Pt4YCa3 (space group #139) / DFT (PBEsol) / lowest Γ-point phonon frequency excluding acoustic modes (imaginary reported as negative) 50.90 cm^-1
BiAgBaS3 (space group #11) / MACE-MPA-0 (machine-learned potential) / lowest Γ-point phonon frequency excluding acoustic modes (imaginary reported as negative) 37.11 cm^-1
Ti5Mo2 (space group I4/mmm) / DFT (PBEsol) / lowest Γ-point phonon frequency excluding acoustic modes (imaginary reported as negative) 80.12 cm^-1
InPd6La2 (space group #164) / DFT (PBEsol) / lowest Γ-point phonon frequency excluding acoustic modes (imaginary reported as negative) 76.14 cm^-1
Cd5MgSe2Te4 (space group #156) / DFT (PBEsol) / lowest Γ-point phonon frequency excluding acoustic modes (imaginary reported as negative) 18.01 cm^-1
Au3SO4F (space group P-43m) / DFT (PBEsol) / lowest Γ-point phonon frequency excluding acoustic modes (imaginary reported as negative) -56.78 cm^-1
triclinic tetrathiafulvalene (C6H4S4), under 1 GPa pressure / rVV10 / lowest Γ-point phonon frequency excluding acoustic modes (imaginary reported as negative) 29.99 cm^-1
Fe12NiPd3 (space group Pm-3m) / DFT (PBEsol) / lowest Γ-point phonon frequency excluding acoustic modes (imaginary reported as negative) 59.41 cm^-1